First-principles data

initially clean Si(100)-p(2×2) with buckled dimers after adsorption of 10.2 S atoms per nm², 1.18 nm² supercell by r2SCAN+rVV10 (remark: a rebuilt layer, which a real surface needn't reach; this method missed its lab check on level shifts) → valence band maximum of the slab's upper half relative to vacuum -5.96 eV, local LUMO energy in the slab's upper half (vacuum level as zero) -4.77 eV
diamond(100)-(2×1), with one H on each dimer atom, after replacing 15.8 H per nm² by Br, 1.01 nm² cell by HSE06//r2SCAN+rVV10 (remark: a rebuilt layer, which a real surface needn't reach; r2SCAN+rVV10 missed its lab check on level shifts) → valence band maximum of the slab's upper half relative to vacuum -5.90 eV, local LUMO energy in the slab's upper half (vacuum level as zero) -3.69 eV
β-Ga₂O₃(010), fluorinated and reconstructed, carrying terminal plus bridging F after substitution of 2.2 O per nm² by 2 F apiece, 1.37 nm² supercell by r2SCAN+rVV10 (remark: a rebuilt layer, which a real surface needn't reach) → valence band maximum of the slab's upper half relative to vacuum -8.77 eV
structurally rearranged OH-functionalized amorphous Al₂O₃ surface following OH-to-Cl ligand exchange at 3.6 nm⁻², 1.11 nm² supercell by r2SCAN+rVV10 (remark: a rebuilt layer, which a real surface needn't reach; one patch of a glass that a learned potential made) → valence band maximum of the slab's upper half relative to vacuum -7.79 eV, local LUMO energy in the slab's upper half (vacuum level as zero) -3.09 eV
rearranged bare β-Si₃N₄(0001) after 3-for-1 replacement of nitrogen by bromine (2.7 N replaced per nm²), 1.50 nm² supercell by HSE06//r2SCAN+rVV10 (remark: a rebuilt layer, which a real surface needn't reach) → valence band maximum of the slab's upper half relative to vacuum -7.02 eV, local LUMO energy in the slab's upper half (vacuum level as zero) -2.29 eV